Calculated properties

We ran HISS on AuCuBr6 (space group R-3) and found that its theoretical smallest direct gap is 0.994 eV and its hole mass (harmonic mean over directions) is 0.809 m_e.
We ran PBEsol+SOC on Sc4IrPd3 (space group P4/mmm) (remark: doubtful) and found that its density of states within about 0.2 eV of the Fermi level is 0.580 states/eV per atom.
When ScOBr (space group Pmmn) is calculated with TASK, the theoretical band gap is 4.46 eV.
We ran EAM (force field) on W2Co3Al (space group Cmmm) (-2.4% biaxial strain parallel to (001)) (remark: doubtful: it relaxed to a cell whose proportions differ from the given one's by over 8%) and found that its lowest optical phonon at the zone centre (negative if imaginary) is 60.84 cm⁻¹.
When LaCaSi4 (space group P-3m1) (at the lattice parameters of SrCaSi4) is calculated with DFT-r2SCAN, the density of states within about 0.2 eV of the Fermi level is 0.331 states/eV per atom, the Drude plasma energy (mean over directions) is 4.035 eV, the Drude plasma energy (in the basal plane) is 4.528 eV, the Drude plasma energy (along c) is 2.796 eV, the resistivity times mean free path, ρλ (mean over directions) is 20.59 10⁻¹⁶ Ω m² and the resistivity times mean free path, ρλ (in the basal plane) is 16.60 10⁻¹⁶ Ω m².
When ordered ZnTe0.25Se0.75 (space group P-43m) is calculated with DFT (LDA), the volume is 23.2 Å³ per atom.
When ordered Rb0.8K0.2H (space group R-3m) ((0001) biaxial strain, ε∥ = -3%, ε⊥ = 0) is calculated with DFT-r2SCAN (remark: without LO-TO splitting), the top optical phonon is 803 cm⁻¹.
When SrPtZn (space group P-6m2) is calculated with PET-OMAD-S (machine-learned potential), the shear modulus (Hill average) is 22.99 GPa, the Young's modulus (Hill average) is 61.72 GPa, the elastic constant C11 is 126.8 GPa, the elastic constant C12 is 85.22 GPa, the elastic constant C13 is 39.88 GPa and the elastic constant C33 is 65.60 GPa.
When Ni2InSb (space group P-6m2) is calculated with DFT (LDA), the volume is 16.4 Å³ per atom.
When SrYF5 (space group P-1) is calculated with PET-MAD-S 1.6 (machine-learned potential), the shear modulus (Hill average) is 28.50 GPa, the Young's modulus (Hill average) is 72.38 GPa, the Poisson's ratio (Hill average) is 0.270, the longitudinal speed of sound in a polycrystal is 4.856 km/s, the transverse speed of sound in a polycrystal is 2.727 km/s and the elastic Debye temperature is 352.7 K.
When CaZn3 (space group Pm-3m) is calculated with DFT-r2SCAN, the density of states within about 0.2 eV of the Fermi level is 0.499 states/eV per atom, the mean Fermi velocity is 8.272 10⁵ m/s, the Drude plasma energy (mean over directions) is 7.827 eV and the resistivity times mean free path, ρλ (mean over directions) is 8.059 10⁻¹⁶ Ω m².
When Li3Lu2ScSe6 (space group P-31m) is calculated with DFT-PBEsol, the volume is 20.9 Å³ per atom.
When La2S3 (space group Fddd) is calculated with rVV10, the theoretical band gap is 2.18 eV. In experiments on La2S3 (phase not stated), the band gap is 2.8 eV.
We ran DFT-r2SCAN on LaInSi2 (space group P-3m1) (remark: without LO-TO splitting) and found that its top optical phonon is 308 cm⁻¹.
We ran DFT (LDA) on RbGaGeBrCl5 (space group P1) and found that its theoretical band gap is 2.69 eV.
We ran r²SCAN+SOC on AuAg4 (space group I4/m) (at 2.5 GPa) and found that its volume is 16.9 Å³ per atom.